Simulation summary

HSE06 (partly with r2SCAN force constants) + T-matrix and Boltzmann transport gives an interstitial Pt atom in 4H-SiC (space group P6₃mc, no. 186) (4H, charge q = 0, n_def = 1 × 10²⁰ cm⁻³, isotropic average) (remark: the same calculation in r2SCAN missed its lab check; from a small supercell, whose images affect the defect strongly) a kL (T = 200 K) of 128 W m-1 K-1, a kL (T = 400 K) of 83.2 W m-1 K-1 and a kL (T = 600 K) of 65.3 W m-1 K-1.